Compound	System	Theory	Remark	Result
HF-dosed β-Si₃N₄(0001) with 6.0 nm⁻² OH and 6.0 nm⁻² NH, at HF coverage 2.7 nm⁻²	1.50 nm² supercell	r2SCAN+rVV10	a rebuilt layer, which a real surface needn't reach; from a provisional projection; the starting surface has a lower form	mean ICOHP of the intact back bonds to N before the modification (surface Si bonded to 1 F of the added atoms) -8.11 eV; mean ICOHP of the intact back bonds to N after the modification (surface Si bonded to 1 F of the added atoms) -8.45 eV
Br-covered ZrN(100) at a coverage of 9.5 Br atoms/nm², starting from the clean surface	0.84 nm² supercell	r2SCAN+rVV10	from a provisional projection	mean ICOHP of the intact back bonds to N before the modification (surface Zr bonded to 1 Br of the added atoms) -3.69 eV; mean ICOHP of the intact back bonds to N after the modification (surface Zr bonded to 1 Br of the added atoms) -3.34 eV